Relaxed structures from a DFT study of these cases:
- N on O's site near the interface of amorphous SiO2 on amorphous InGaZnO4 (model 2)
- N on O's site with added H near the interface of amorphous SiO2 on amorphous InGaZnO4 (model 2)

They can include metastable forms and reference structures, such as a clean host or a free molecule. Learned potentials proposed many of the starting structures, and made any amorphous part.

A periodic cell (Ga20HIn20NO149Si35Zn20, charge +6), relaxed in r2SCAN:
246
Lattice="11 0 0 0 11 0 0 0 26.7144" pbc="T T T"
O 4.673 3.059 0.005
O 6.892 1.325 0.111
O 1.224 6.927 0.112
In 10.851 9.081 0.088
Zn 10.669 3.455 0.555
O 7.203 3.812 0.615
O 6.521 6.817 0.682
Zn 5.686 0.041 0.797
O 9.479 10.577 0.831
O 6.616 9.389 0.875
Zn 2.809 7.779 0.998
Ga 2.466 10.607 1.053
Zn 10.94 6.344 1.648
O 9.848 7.986 1.589
Zn 2.359 2.599 1.674
O 1.508 9.143 1.733
O 4.103 0.113 1.809
O 3.76 6.382 1.768
O 1 4.24 1.944
O 9.733 2.524 2.015
O 9.056 5.445 1.988
O 1.408 0.926 2.134
Zn 10.367 0.67 2.189
In 8.333 9.332 2.221
In 5.585 6.735 2.575
In 7.968 3.514 2.674
O 3.447 3.38 2.998
In 2.688 5.301 3.17
O 6.596 2.125 3.351
O 1.023 6.786 3.354
O 7.27 7.817 3.362
Ga 8.422 6.315 3.508
Ga 1.563 8.594 3.52
Ga 4.491 10.338 3.495
O 8.939 10.904 3.491
In 0.052 3.384 3.616
O 6.784 5.196 3.586
O 3.476 8.781 3.697
O 6.291 10.272 3.827
Zn 4.812 2.487 3.946
Zn 1.822 0.732 4.081
O 3.723 0.754 4.43
Ga 7.305 0.773 4.398
O 9.281 4.054 4.39
O 4.404 6.265 4.483
O 0.812 9.956 4.521
O 0.434 1.805 4.833
O 1.655 4.627 5.025
O 9.292 6.874 5.029
Zn 10.131 0.229 5.079
Zn 6.731 8.736 5.231
Ga 5.884 5.21 5.284
In 0.314 6.325 5.443
Ga 3.74 7.759 5.419
O 8.609 1.312 5.644
O 4.719 3.764 5.726
O 1.838 7.792 5.713
O 4.879 9.128 6.024
O 6.102 1.202 6.083
Ga 2.883 3.761 6.131
O 6.629 6.789 6.119
In 9.212 3.145 6.388
O 7.361 4.382 6.424
Ga 1.041 9.511 6.385
O 8.055 9.576 6.387
In 4.195 0.484 6.476
Ga 8.394 6.025 6.525
O 2.679 2.021 6.788
O 10.105 5.204 6.837
O 10.963 10.989 6.894
O 2.575 10.206 7.128
Zn 7.633 0.347 7.208
Zn 6.196 2.895 7.226
O 3.976 6.944 7.313
Ga 0.981 1.395 7.422
O 10.825 8.367 7.452
Ga 9.001 8.761 7.703
O 10.846 2.823 7.775
O 2.557 4.359 7.894
Zn 5.886 6.731 7.943
O 7.895 2.142 8.12
In 4.152 9.121 8.063
Zn 0.349 4.615 8.223
O 8.374 6.974 8.221
O 4.963 0.016 8.441
Ga 2.869 6.089 8.459
O 1.089 6.326 8.822
Zn 3.175 2.695 8.888
O 5.17 2.871 8.967
Ga 0.812 8.157 9.069
O 8.347 9.819 9.073
O 1.726 1.367 9.24
O 6.331 5.348 9.248
O 5.442 8.096 9.407
O 2.687 8.48 9.478
Ga 8.028 5.872 9.74
Ga 8.373 2.572 9.802
O 0.357 9.741 9.917
In 5.314 1.084 10.186
O 8.97 4.342 10.178
O 3.622 5.899 10.215
Ga 5.157 4.354 10.311
Zn 9.691 10.61 10.254
O 9.776 1.548 10.393
Ga 0.534 2.025 10.487
In 7.09 8.884 10.522
In 2.086 10.43 10.725
O 3.589 3.371 10.831
Ga 4.067 7.687 10.772
O 10.91 7.52 10.956
O 7.128 2.116 11.146
O 0.733 3.78 11.067
O 8.052 7.03 11.191
Ga 2.387 4.643 11.261
O 6.171 10.556 11.349
O 3.738 0.366 11.408
N 0.249 6.418 11.416
O 8.721 9.772 11.831
O 0.928 0.888 11.889
Zn 9.99 4.224 11.86
O 5.925 4.726 12.029
O 5.492 8.043 12.043
O 2.969 8.591 12.053
O 10.675 6.164 12.518
In 7.506 0.426 12.65
Zn 7.028 3.351 12.781
O 2.576 5.573 12.784
In 6.658 6.517 12.797
In 9.668 8.264 12.791
In 4.475 9.947 12.816
Zn 2.092 7.364 13.328
O 8.89 4.009 13.423
O 0.615 8.648 13.595
In 1.51 1.482 13.693
O 6.285 1.977 13.843
O 9.017 0.742 13.936
O 8.323 7.17 14.001
O 2.534 10.601 13.954
O 5.892 10.531 14.2
In 3.632 5.064 14.443
O 2.728 2.999 14.506
O 5.397 6.273 14.518
O 0.025 2.969 14.596
Si 1.313 9.745 14.604
Si 9.532 3.719 14.912
O 0.244 10.949 14.906
Si 5.828 0.949 15.016
O 9.161 9.292 15.041
Si 9.604 10.879 15.13
H 0.67 3.401 15.18
O 2.417 6.612 15.218
Si 8.33 7.935 15.469
O 4.348 1.264 15.614
O 8.477 2.854 15.723
Si 3.428 2.518 15.928
O 10.035 4.93 15.872
Si 5.489 7.239 15.874
O 6.794 8.165 15.856
O 4.252 8.272 15.899
O 1.719 9.023 15.97
O 4.281 3.935 16.197
O 6.771 0.977 16.315
Si 2.735 7.81 16.299
O 9.287 0.471 16.58
O 9.037 7.142 16.643
Si 8.172 1.63 16.759
O 2.274 2.229 16.976
O 5.43 6.159 17.072
Si 9.592 5.741 17.251
Si 4.964 4.692 17.557
O 2.665 7.426 17.826
O 6.168 3.761 17.996
O 8.485 4.885 18.041
O 8.215 2.227 18.237
O 0.457 0.823 18.264
O 10.755 6.137 18.279
Si 1.739 1.808 18.474
O 3.764 4.757 18.596
Si 7.64 3.669 18.699
O 1.29 3.166 19.211
O 2.925 1.023 19.252
O 9.888 9.716 19.304
Si 2.692 7.86 19.399
Si 10.798 0.054 19.55
O 3.158 9.386 19.579
Si 10.973 6.532 19.863
O 1.225 7.541 19.963
Si 3.875 5.302 20.147
O 3.729 6.899 20.154
O 7.565 3.708 20.292
Si 2.671 10.766 20.276
O 9.885 1.108 20.387
O 9.757 7.38 20.52
O 1.077 10.668 20.479
O 5.36 5.011 20.602
O 0.216 5.122 20.638
Si 1.286 3.902 20.661
Si 9.342 8.942 20.669
O 2.746 4.528 20.979
O 7.751 8.977 21.017
Si 6.55 4.316 21.406
O 3.366 0.044 21.695
Si 9.383 0.55 21.828
O 1.011 2.761 21.772
O 7.767 0.473 21.94
O 9.894 9.96 21.872
O 7.288 5.466 22.227
O 5.618 9.849 22.207
Si 7.214 9.953 22.219
O 5.887 3.15 22.305
Si 4.397 10.659 22.865
O 9.996 1.508 22.978
Si 0.434 2.231 23.166
O 9.514 4.896 23.445
O 8.81 7.335 23.417
Si 8.183 5.838 23.498
O 4.993 0.982 23.591
Si 5.323 2.554 23.671
O 7.759 9.652 23.741
O 1.328 1.174 24.043
O 3.69 9.742 24.006
O 3.918 3.243 24.203
O 0.454 3.458 24.227
O 0.827 5.994 24.397
Si 8.797 8.603 24.409
Si 10.692 4.84 24.509
O 6.444 2.855 24.821
O 7.37 5.604 24.852
O 10.221 9.156 24.88
O 3.068 7.32 24.985
Si 3.92 8.692 25.192
O 5.5 8.332 25.343
Si 1.964 6.259 25.503
Si 1.071 1.245 25.635
Si 3.405 3.421 25.711
O 8.1 8.095 25.846
O 2.711 4.859 25.946
O 10.12 4.865 26.072
O 10.617 1.801 26.15
O 2.265 2.301 26.292
O 1.33 10.798 26.312
Si 6.289 2.82 26.425
Zn 8.828 1.02 26.503
Si 6.612 8.174 26.485
In 8.165 5.618 26.695
O 3.523 9.278 26.668

A periodic cell (Ga20HIn20NO149Si35Zn20, charge +4), relaxed in r2SCAN:
246
Lattice="11 0 0 0 11 0 0 0 26.7144" pbc="T T T"
O 4.728 3.109 -0.001
O 1.327 6.974 0.038
In 8.343 5.831 0.123
Zn 8.931 1.097 0.174
O 6.947 1.453 0.186
Zn 10.599 3.405 0.571
O 7.195 3.983 0.629
O 6.606 6.956 0.704
Zn 5.773 0.179 0.903
O 6.694 9.498 0.908
O 9.695 10.497 0.964
Zn 2.845 7.735 1.07
Ga 2.494 10.566 1.053
O 9.77 7.693 1.156
Zn 2.274 2.619 1.647
Zn 0.056 6.247 1.581
O 4.162 0.009 1.837
O 9.465 2.348 1.81
O 3.841 6.335 1.783
O 1.506 9.111 1.751
O 0.874 4.16 1.964
O 1.538 0.881 2.098
O 9.102 5.34 2.148
In 8.484 9.118 2.102
Zn 10.489 0.685 2.39
In 7.866 3.454 2.631
In 5.669 6.682 2.577
O 3.36 3.385 2.984
O 1.116 6.722 3.19
O 6.487 1.985 3.295
In 2.71 5.321 3.251
O 7.407 7.715 3.386
Ga 4.431 10.266 3.531
O 8.892 10.688 3.49
O 6.734 5.105 3.635
Ga 1.543 8.493 3.558
Ga 8.459 6.135 3.694
In 10.994 3.545 3.757
O 3.451 8.713 3.772
Zn 4.695 2.426 3.935
O 6.188 10.164 4.006
Ga 7.364 0.586 4.11
Zn 1.776 0.701 4.112
O 0.069 1.567 4.266
O 3.696 0.684 4.479
O 9.112 3.909 4.454
O 4.364 6.213 4.48
O 0.774 9.884 4.521
Zn 9.932 0.134 5.157
O 1.478 4.564 5.152
O 9.349 6.688 5.211
Ga 5.733 5.089 5.305
Zn 6.672 8.657 5.298
Ga 3.692 7.677 5.482
O 8.267 1.213 5.612
O 4.546 3.614 5.618
O 1.76 7.698 5.682
In 0.27 6.194 6.145
O 6.562 6.735 6.067
Ga 2.759 3.616 6.212
O 4.775 9.093 6.17
Ga 0.914 9.406 6.368
O 8 9.529 6.419
O 2.288 1.836 6.458
In 8.956 3.036 6.459
O 7.068 4.286 6.492
In 3.88 0.379 6.58
Ga 8.213 5.938 6.603
O 10.834 10.912 6.865
O 5.686 1.064 7.099
Zn 7.461 0.271 7.217
O 9.706 4.986 7.15
O 4.005 6.723 7.202
O 2.402 10.047 7.214
Ga 0.817 1.315 7.517
O 10.727 8.246 7.456
Zn 6.039 2.933 7.581
O 10.69 2.724 7.688
Ga 8.913 8.694 7.74
O 2.883 4.146 7.975
Zn 5.844 6.615 7.958
In 3.989 8.924 8.142
O 7.85 2.109 8.178
O 0.96 6.003 8.208
O 8.189 6.967 8.262
Ga 2.817 5.973 8.404
Zn 10.839 4.404 8.735
Ga 0.717 7.926 9.102
O 8.364 9.744 9.138
O 4.061 10.776 9.15
O 1.64 1.413 9.235
O 6.319 5.209 9.243
O 2.578 7.775 9.216
Zn 3.03 2.761 9.329
O 5.02 2.816 9.375
O 5.457 8.001 9.407
Ga 8.011 5.752 9.736
Ga 8.448 2.414 9.853
O 0.587 9.628 9.898
O 8.995 4.229 10.123
O 3.695 5.7 10.18
In 5.43 0.939 10.27
Zn 9.864 10.382 10.294
O 9.83 1.336 10.355
Ga 5.095 4.373 10.448
O 10.802 6.981 10.464
In 2.35 10.587 10.501
Ga 0.488 2.001 10.635
In 7.165 8.708 10.586
O 0.537 3.853 10.717
Ga 4.26 7.454 10.81
O 7.221 1.932 11.169
O 8.066 6.85 11.218
O 3.155 3.35 11.312
Ga 2.133 4.915 11.34
N 0.776 6.502 11.393
O 6.212 10.354 11.401
O 3.212 8.813 11.582
O 3.978 0.589 11.747
O 8.816 9.581 11.822
O 1.216 0.907 11.868
Zn 9.973 4.487 11.912
O 5.905 4.633 12.059
O 5.57 7.811 12.137
O 10.925 6.1 12.496
Zn 1.948 7.65 12.56
In 9.832 7.965 12.575
In 7.59 0.234 12.688
Zn 7.036 3.243 12.748
O 2.905 5.95 12.706
In 2.771 1.702 12.94
In 6.845 6.304 12.938
In 4.572 9.788 12.917
O 0.663 8.852 13.288
O 8.516 4.478 13.378
O 6.243 1.886 13.734
O 9.089 0.824 13.839
O 2.723 10.553 13.856
O 10.705 3.463 13.968
O 8.431 7.293 14.016
O 5.976 10.485 14.281
H 0.547 3.493 14.443
Si 1.377 9.832 14.426
O 2.773 3.132 14.461
In 3.58 5.229 14.471
O 5.544 6.117 14.583
Si 9.378 4.059 14.763
O 0.33 10.956 14.895
Si 5.857 0.958 14.997
Si 9.727 0.011 15.066
O 9.096 9.498 15.116
O 4.346 1.327 15.502
O 8.416 3.054 15.55
Si 8.359 8.108 15.453
O 4.207 8.146 15.592
O 2.382 6.276 15.709
O 1.704 8.873 15.679
O 9.927 5.136 15.837
Si 5.516 7.22 15.817
O 6.784 8.191 15.798
Si 3.451 2.603 15.891
O 4.338 3.969 16.209
Si 2.719 7.754 16.235
O 6.812 1.137 16.279
O 9.4 0.761 16.457
Si 8.228 1.845 16.633
O 9.041 7.361 16.688
O 2.369 2.306 17.002
O 5.394 6.267 17.117
Si 9.573 5.936 17.236
Si 4.952 4.772 17.547
O 2.83 7.868 17.816
O 6.181 3.891 18.028
O 8.295 2.452 18.116
O 8.469 5.107 18.072
O 10.785 6.261 18.241
O 0.539 0.914 18.27
Si 1.812 1.91 18.48
O 3.781 4.828 18.626
Si 7.67 3.836 18.675
O 1.338 3.254 19.232
O 2.979 1.137 19.31
O 9.96 9.829 19.279
Si 2.78 8.025 19.413
Si 10.854 0.174 19.545
Si 0.029 6.647 19.817
O 3.237 9.513 19.809
O 1.299 7.632 19.911
O 3.794 7 20.125
Si 3.907 5.402 20.157
O 7.598 3.821 20.282
O 9.902 1.218 20.353
Si 2.705 10.922 20.376
O 9.82 7.5 20.493
O 1.104 10.822 20.534
O 0.244 5.237 20.604
Si 9.38 9.053 20.622
Si 1.313 4.016 20.664
O 5.37 5.086 20.68
O 7.777 9.088 20.934
O 2.76 4.661 21.003
Si 6.576 4.357 21.428
O 3.381 0.254 21.801
Si 9.394 0.655 21.79
O 1.023 2.897 21.799
O 9.902 10.066 21.839
O 7.775 0.578 21.871
O 5.623 9.952 22.149
Si 7.225 10.053 22.14
O 5.935 3.138 22.286
O 7.282 5.445 22.358
O 10.011 1.596 22.948
Si 4.441 10.748 22.9
Si 0.452 2.3 23.17
O 8.785 7.401 23.397
O 9.558 4.968 23.504
Si 8.216 5.891 23.581
O 7.78 9.744 23.647
O 5.107 1.008 23.68
Si 5.404 2.592 23.687
O 1.348 1.219 24.017
O 3.729 9.802 24.017
O 3.983 3.268 24.194
O 0.463 3.483 24.279
Si 8.805 8.705 24.347
O 0.89 6.014 24.37
Si 10.741 4.885 24.557
O 6.517 2.952 24.828
O 10.256 9.211 24.793
O 3.153 7.329 24.876
O 7.505 5.709 24.997
Si 3.938 8.722 25.184
Si 2.056 6.289 25.444
O 5.523 8.422 25.356
Si 1.131 1.252 25.62
Si 3.463 3.441 25.703
O 8.094 8.298 25.791
O 2.776 4.887 25.918
O 10.22 4.927 26.14
O 10.7 1.781 26.182
O 1.426 10.789 26.25
O 2.33 2.318 26.266
Si 6.355 2.937 26.432
Si 6.644 8.303 26.485
In 10.961 9.056 26.689
O 3.497 9.219 26.672

A periodic cell (Ga20HIn20NO149Si35Zn20, charge +6), relaxed in r2SCAN:
246
Lattice="11 0 0 0 11 0 0 0 26.7144" pbc="T T T"
O 6.872 1.33 0.075
O 1.213 6.944 0.092
In 10.835 9.091 0.069
Zn 10.648 3.466 0.539
O 7.19 3.814 0.594
O 6.502 6.832 0.667
Zn 5.665 0.052 0.767
O 9.461 10.585 0.81
O 6.591 9.399 0.865
Zn 2.792 7.805 0.971
Ga 2.442 10.628 1.034
Zn 10.924 6.343 1.621
O 9.839 7.993 1.573
Zn 2.345 2.614 1.658
O 1.493 9.162 1.72
O 4.085 0.116 1.786
O 3.748 6.426 1.764
O 0.981 4.253 1.923
O 9.716 2.534 2.005
O 9.027 5.458 1.97
O 1.389 0.942 2.128
Zn 10.34 0.676 2.174
In 8.317 9.335 2.2
In 5.569 6.77 2.571
In 7.954 3.532 2.663
O 3.452 3.408 2.956
In 2.681 5.322 3.149
O 6.579 2.136 3.324
O 1.007 6.798 3.332
O 7.25 7.837 3.353
Ga 8.397 6.334 3.488
Ga 1.523 8.61 3.506
Ga 4.46 10.353 3.474
O 8.909 10.905 3.468
In 0.053 3.367 3.596
O 6.756 5.218 3.575
O 3.424 8.817 3.738
O 6.251 10.272 3.843
Zn 4.794 2.504 3.931
Zn 1.802 0.717 4.08
O 3.706 0.774 4.408
Ga 7.282 0.781 4.374
O 9.298 4.09 4.368
O 4.361 6.309 4.501
O 0.764 9.951 4.527
O 0.42 1.795 4.829
O 1.634 4.614 4.974
O 9.265 6.89 5.012
Zn 10.102 0.218 5.071
Ga 5.852 5.242 5.27
Zn 6.678 8.765 5.262
In 0.28 6.282 5.383
Ga 3.683 7.798 5.461
O 8.596 1.337 5.597
O 4.697 3.79 5.699
O 1.76 7.781 5.745
O 6.095 1.208 6.053
Ga 2.859 3.773 6.1
O 6.579 6.814 6.128
O 4.841 9.136 6.101
In 4.205 0.45 6.447
In 9.197 3.169 6.353
O 7.351 4.406 6.38
Ga 1 9.503 6.407
O 8.062 9.598 6.368
Ga 8.365 6.052 6.505
O 2.686 2.032 6.742
O 10.098 5.259 6.852
O 10.927 10.992 6.902
O 2.539 10.238 7.075
Zn 7.642 0.375 7.184
Zn 6.199 2.9 7.177
Ga 0.967 1.417 7.366
O 3.856 7.013 7.377
O 10.816 8.437 7.603
O 10.825 2.843 7.69
Ga 8.967 8.785 7.713
O 2.486 4.377 7.857
Zn 5.793 6.782 7.935
O 7.903 2.162 8.076
O 8.367 7.011 8.177
In 3.995 9.181 8.172
Zn 0.246 4.602 8.3
O 4.936 0.032 8.435
Ga 2.779 6.071 8.487
Zn 3.18 2.686 8.793
O 5.176 2.877 8.893
O 1.02 6.23 9.115
O 8.317 9.857 9.07
O 1.72 1.398 9.155
O 6.359 5.389 9.183
Ga 0.696 8.045 9.186
O 5.341 8.118 9.445
O 2.464 8.589 9.539
Ga 8.064 5.882 9.674
Ga 8.387 2.538 9.771
O 9.018 4.331 10.067
O 3.678 5.843 10.144
In 5.152 1.097 10.206
O 9.834 1.508 10.276
Ga 5.268 4.313 10.252
Zn 9.633 10.601 10.303
Ga 0.598 1.986 10.455
In 7.029 8.935 10.509
O 0.005 9.089 10.591
O 3.745 3.275 10.846
Ga 4.165 7.541 10.881
O 0.841 3.766 11.003
O 7.146 2.108 11.117
O 8.156 7.096 11.077
In 1.899 10.083 11.121
Ga 2.527 4.546 11.245
O 3.602 0.199 11.345
O 6.095 10.609 11.358
Zn 10.028 4.32 11.746
O 8.598 9.808 11.834
O 0.852 0.826 11.883
O 6.117 4.742 11.918
O 5.598 8.01 12.058
O 3.055 8.469 12.111
O 10.653 6.238 12.175
In 9.812 8.274 12.396
O 2.943 5.63 12.625
In 7.468 0.44 12.672
Zn 7.094 3.326 12.775
In 6.832 6.505 12.768
In 4.508 9.95 12.807
N 0.426 6.015 13.217
O 8.963 3.925 13.383
Zn 2.081 7.299 13.366
O 0.649 8.768 13.426
O 0.508 4.868 13.547
In 1.435 1.502 13.693
O 6.234 1.999 13.842
O 8.531 7.237 13.837
O 9.038 0.75 13.902
O 2.531 10.63 13.875
O 5.892 10.544 14.206
O 2.747 2.974 14.439
In 3.727 5.011 14.383
O 5.523 6.176 14.448
Si 1.324 9.757 14.539
O 10.926 2.69 14.841
Si 9.511 3.634 14.911
O 0.279 10.953 14.929
Si 5.802 0.959 15.025
O 9.222 9.335 15.083
Si 9.624 10.907 15.117
O 2.507 6.535 15.193
Si 8.454 7.935 15.337
O 4.317 1.244 15.63
H 0.456 2.922 15.625
O 8.333 2.887 15.684
O 6.891 8.092 15.685
Si 5.582 7.185 15.769
O 4.341 8.225 15.766
O 1.784 8.952 15.836
Si 3.4 2.515 15.887
O 10.031 4.825 15.887
O 4.277 3.913 16.172
Si 2.831 7.779 16.217
O 6.74 0.962 16.327
O 9.294 0.552 16.544
O 9.103 7.098 16.519
Si 8.133 1.655 16.74
O 2.212 2.259 16.918
O 5.466 6.142 17.001
Si 9.587 5.715 17.209
Si 4.965 4.697 17.518
O 2.764 7.476 17.761
O 6.145 3.754 17.994
O 8.444 4.924 18.022
O 0.443 0.848 18.234
O 8.213 2.256 18.216
O 10.74 6.118 18.247
Si 1.724 1.833 18.439
O 3.762 4.806 18.551
Si 7.626 3.691 18.681
O 2.921 1.05 19.2
O 1.285 3.188 19.186
Si 2.713 7.892 19.337
O 9.881 9.741 19.279
Si 10.792 0.077 19.521
O 3.172 9.418 19.539
Si 10.981 6.555 19.812
O 1.226 7.578 19.845
Si 3.879 5.331 20.108
O 3.714 6.926 20.135
Si 2.674 10.793 20.233
O 7.562 3.726 20.278
O 9.887 1.132 20.364
O 1.081 10.691 20.438
O 9.778 7.405 20.492
Si 1.297 3.928 20.636
O 5.367 5.046 20.558
O 0.25 5.165 20.618
Si 9.348 8.962 20.644
O 2.769 4.531 20.943
O 7.757 8.989 20.998
Si 6.54 4.343 21.379
O 3.368 0.072 21.654
Si 9.382 0.57 21.802
O 1.011 2.795 21.754
O 9.898 9.983 21.846
O 7.766 0.489 21.913
O 7.274 5.489 22.21
O 5.616 9.869 22.175
Si 7.212 9.969 22.192
O 5.86 3.184 22.279
Si 4.393 10.68 22.828
O 9.991 1.532 22.951
Si 0.428 2.256 23.143
O 9.495 4.909 23.434
O 8.799 7.35 23.404
Si 8.167 5.856 23.482
O 4.984 1.003 23.558
Si 5.305 2.578 23.642
O 7.75 9.672 23.717
O 1.316 1.195 24.024
O 3.684 9.76 23.969
O 3.896 3.256 24.181
O 0.441 3.477 24.212
O 0.809 6.011 24.381
Si 8.781 8.62 24.392
Si 10.675 4.857 24.495
O 6.426 2.877 24.795
O 7.349 5.627 24.835
O 10.206 9.174 24.863
O 3.051 7.341 24.958
Si 3.903 8.714 25.162
O 5.481 8.351 25.326
Si 1.951 6.277 25.481
Si 1.05 1.265 25.614
Si 3.389 3.436 25.691
O 8.08 8.119 25.83
O 2.703 4.879 25.926
O 10.594 1.817 26.128
O 10.104 4.882 26.061
O 2.244 2.321 26.275
O 1.306 10.819 26.295
Si 6.273 2.83 26.398
Zn 8.809 1.023 26.474
Si 6.592 8.188 26.469
O 3.497 9.304 26.634
O 4.657 3.069 26.696
In 8.14 5.626 26.678

A periodic cell (Ga20HIn20NO149Si35Zn20, charge +5, net moment 1 μB), relaxed in r2SCAN:
246
Lattice="11 0 0 0 11 0 0 0 26.7144" pbc="T T T"
O 4.705 3.122 0.002
O 1.275 6.949 0.097
In 10.893 9.185 0.088
Zn 8.944 1.24 0.151
O 6.953 1.446 0.206
Zn 10.717 3.514 0.521
O 7.186 3.943 0.596
O 6.537 6.888 0.679
Zn 5.789 0.131 0.856
O 6.697 9.461 0.871
Zn 2.829 7.786 1.02
Ga 2.511 10.615 1.03
O 9.62 10.658 0.982
O 9.866 7.99 1.49
Zn 10.986 6.399 1.647
Zn 2.386 2.632 1.682
O 4.168 0.096 1.783
O 9.598 2.525 1.846
O 3.796 6.394 1.789
O 1.547 9.158 1.757
O 0.996 4.257 1.922
O 9.088 5.475 2.005
O 1.53 0.934 2.057
In 8.409 9.329 2.222
Zn 10.444 0.767 2.425
In 7.905 3.536 2.626
In 5.624 6.769 2.577
O 3.421 3.422 3.051
In 2.697 5.354 3.213
O 6.562 2.119 3.336
O 1.038 6.779 3.373
O 7.33 7.817 3.373
Ga 4.475 10.34 3.469
In 10.998 3.54 3.6
O 6.769 5.214 3.59
Ga 8.462 6.288 3.56
Ga 1.571 8.586 3.557
O 8.846 10.879 3.554
O 3.494 8.78 3.716
O 6.243 10.257 3.892
Zn 1.822 0.724 4.035
Zn 4.791 2.491 3.977
O 0.187 1.654 4.309
O 3.702 0.747 4.411
Ga 7.268 0.772 4.397
O 9.197 4.075 4.365
O 4.385 6.289 4.511
O 0.796 9.967 4.528
Zn 10.029 0.176 5.129
O 1.573 4.6 5.061
O 9.35 6.867 5.079
Zn 6.7 8.768 5.25
Ga 5.849 5.228 5.285
Ga 3.755 7.797 5.457
O 8.545 1.331 5.663
O 4.683 3.766 5.715
In 0.359 6.347 5.699
O 1.839 7.869 5.671
O 6.04 1.238 6.09
Ga 2.851 3.693 6.1
O 6.615 6.836 6.101
O 4.826 9.187 6.115
In 9.113 3.167 6.387
O 7.274 4.411 6.416
Ga 1.012 9.526 6.402
O 8.02 9.618 6.407
In 4.174 0.41 6.457
Ga 8.349 6.05 6.524
O 2.596 1.938 6.648
O 10.933 0.012 6.872
O 9.975 5.164 6.928
Zn 7.55 0.382 7.226
Zn 6.133 2.91 7.249
O 2.497 10.24 7.219
O 4.018 6.976 7.313
Ga 0.979 1.363 7.462
O 10.861 2.81 7.548
O 10.756 8.47 7.543
Ga 8.925 8.785 7.734
O 2.651 4.246 7.888
O 1.185 6.374 8.018
Zn 5.91 6.763 7.968
O 7.855 2.179 8.127
Zn 0.392 4.516 8.168
O 8.329 6.989 8.225
In 4.01 9.127 8.177
Ga 2.948 5.989 8.395
O 4.961 10.99 8.435
Zn 3.173 2.667 8.935
O 5.156 2.837 9.023
Ga 0.691 7.846 9.072
O 8.273 9.823 9.109
O 1.661 1.479 9.24
O 6.379 5.318 9.219
O 5.374 8.109 9.443
O 2.487 8.386 9.53
Ga 8.087 5.778 9.704
Ga 8.356 2.486 9.832
O 3.758 5.827 10.102
In 5.146 1.006 10.227
O 9.777 1.374 10.219
O 9.009 4.239 10.227
O 0.886 4.99 10.23
Ga 5.135 4.364 10.3
Zn 9.645 10.455 10.35
In 7.029 8.871 10.547
O 10.97 8.923 10.483
Ga 0.51 1.687 10.622
N 0.417 6.215 10.555
Ga 4.166 7.494 10.838
O 3.593 3.264 10.888
O 8.148 7.001 11.103
In 1.889 9.82 11.098
O 7.161 2.016 11.194
O 3.547 0.06 11.284
O 6.068 10.539 11.398
Ga 2.201 4.223 11.467
O 10.899 6.172 11.802
O 0.682 0.345 11.876
O 0.772 3.037 11.947
Zn 10.079 4.222 11.893
O 8.602 9.684 11.885
O 6.027 4.676 11.966
O 5.594 7.946 12.058
O 3.046 8.31 12.144
In 9.816 8.069 12.293
In 7.46 0.351 12.689
O 2.595 5.424 12.726
Zn 7.065 3.273 12.784
In 6.812 6.433 12.776
In 4.459 9.874 12.824
Zn 1.901 7.108 13.308
In 1.327 1.466 13.526
O 8.964 3.983 13.454
O 0.608 8.568 13.455
O 8.567 7.127 13.823
O 2.497 10.549 13.818
O 9.012 0.741 13.906
O 6.22 1.965 13.88
O 5.869 10.496 14.208
O 2.74 2.848 14.409
In 3.653 4.929 14.384
O 5.44 6.085 14.409
Si 1.298 9.67 14.483
O 10.959 2.74 14.799
O 0.244 10.871 14.837
Si 5.802 0.906 15.041
Si 9.539 3.65 14.956
O 9.146 9.301 15.076
Si 9.604 10.854 15.091
O 2.419 6.458 15.191
Si 8.435 7.872 15.298
H 0.505 2.886 15.591
O 6.849 7.988 15.578
O 4.326 1.159 15.679
O 8.376 2.877 15.724
Si 5.533 7.099 15.721
O 4.294 8.137 15.727
O 1.756 8.911 15.812
Si 3.379 2.42 15.864
O 10.084 4.841 15.912
O 4.252 3.832 16.16
Si 2.777 7.716 16.186
O 6.778 0.912 16.32
O 9.333 0.522 16.525
O 9.053 7.078 16.529
Si 8.164 1.616 16.741
O 2.196 2.213 16.912
O 5.452 6.069 16.963
Si 9.588 5.716 17.224
Si 4.963 4.62 17.489
O 2.731 7.446 17.74
O 6.163 3.705 17.971
O 8.463 4.882 18.019
O 8.225 2.208 18.226
O 0.447 0.823 18.253
O 10.724 6.15 18.265
Si 1.729 1.807 18.441
O 3.786 4.745 18.549
Si 7.639 3.65 18.675
O 2.931 1.026 19.201
O 1.303 3.169 19.183
Si 2.726 7.867 19.316
O 9.894 9.723 19.306
Si 10.808 0.056 19.546
O 3.183 9.394 19.519
Si 10.994 6.548 19.836
O 1.255 7.55 19.87
Si 3.906 5.307 20.093
O 3.755 6.903 20.08
Si 2.694 10.765 20.232
O 7.575 3.713 20.27
O 9.913 1.118 20.387
O 1.103 10.661 20.45
O 9.806 7.399 20.537
Si 1.314 3.913 20.633
O 5.386 5.026 20.573
O 0.256 5.142 20.61
Si 9.368 8.954 20.681
O 2.78 4.536 20.933
O 7.778 8.987 21.025
Si 6.575 4.339 21.389
O 3.396 0.04 21.648
Si 9.413 0.569 21.833
O 1.041 2.782 21.752
O 7.796 0.489 21.931
O 9.925 9.979 21.874
O 7.316 5.49 22.209
O 5.643 9.868 22.197
Si 7.239 9.972 22.22
O 5.919 3.18 22.3
Si 4.414 10.679 22.843
O 10.032 1.538 22.966
Si 0.466 2.267 23.158
O 9.554 4.941 23.408
O 8.831 7.368 23.407
Si 8.212 5.866 23.484
O 4.999 1.013 23.552
Si 5.352 2.578 23.663
O 7.781 9.675 23.736
O 1.372 1.22 24.029
O 3.708 9.77 23.992
O 3.957 3.281 24.191
O 0.485 3.508 24.197
O 0.865 6.038 24.373
Si 8.826 8.633 24.407
Si 10.724 4.89 24.483
O 6.468 2.853 24.821
O 7.417 5.618 24.845
O 3.119 7.335 24.947
O 10.248 9.177 24.88
Si 3.943 8.72 25.182
O 5.532 8.407 25.341
Si 2.002 6.295 25.484
Si 1.129 1.277 25.629
Si 3.441 3.457 25.7
O 8.12 8.117 25.834
O 2.737 4.889 25.925
O 10.146 4.924 26.042
O 10.706 1.862 26.152
O 2.331 2.324 26.272
O 1.389 10.81 26.263
Si 6.32 2.895 26.426
Si 6.64 8.245 26.487
In 8.219 5.722 26.697
O 3.525 9.27 26.659
